First-principles data

Formula & Space group & Case & Method & Remark & Result & experimental value \\
\hline
As₂Se₃ & P2₁/c, monoclinic & - & PBE+D3(BJ) & doubtful: the k-points may have missed a band edge, or a crossing of bands & mean electron effective mass 0.44 m_e & As2Se3 (phase not stated): electron mass = 0.36 m_e \\
ordered Hf₀.₅Zr₀.₅Zn & Cmm2, orthorhombic & - & PBE+SOC & - & density of states within about 0.4 eV of the Fermi level 0.656 states/eV per atom & - \\
PdPtSi & I4̄m2, tetragonal & - & LDA & doubtful: it includes the strain energy of another functional's geometry & formation energy -0.70 eV/atom & - \\
AlIn₅P₆ & P4̄m2, tetragonal & neutral In on the P site (InP) (site 3 of 3), 24-atom cell & GGA-PBEsol & doubtful & net spin moment of the cell 0.223 μB; largest spin moment on one atom 0.037 μB & - \\